First-principles data

AuCa₂Mg(110) (P4/mmm), 10.2 Å film by HSE06 hybrid DFT => computed band-gap energy 0.00 eV
AlCu₂Sc₄Zn(11-20) (R-3m), 11.6 Å film by PET-MAD-S 1.6 (machine-learned potential) => surface formation energy 1.45 J/m²
hexagonal GaP, calcium at the gallium position, 1 in 18 by DFT (PBEsol) (remark: doubtful) => net magnetic moment of the simulation cell (spin only) 0.270 μ_B, maximum atom-resolved spin moment 0.027 μ_B
AuCMnY₂ (P4/mmm), oxygen at the carbon position, 1 in 6 by r2SCAN meta-GGA => unit-cell parameter a 4.943 Å, cell length c 3.894 Å, average distance from the dopant site to its 2 nearest neighbors 1.990 Å, per-atom volume change ΔV/V_0 -0.567 %
CdMg₂O₅Zn₂ (Imm2), mercury at the zinc position (site 1 of 2), 1 in 10 by HSE06 hybrid DFT => computed max. energy gap near E_F 2.320 eV, computed highest occupied to lowest unoccupied eigenvalue gap 2.320 eV
rhombohedral Sb (R-3m), Zr substituting for Sb, 1 in 54 by rev-vdW-DF2 (remark: doubtful: it includes the strain energy of another functional's geometry) => substitutional energy 0.55 eV
InMnScSe₃ (Cmcm), mercury at the indium position, 1 in 6 by r2SCAN meta-GGA (remark: not the ground state) => substitutional energy 0.35 eV
AsGe₂La₄Ni₄P (Imm2) by vdW-DF => computed band-gap energy 0.00 eV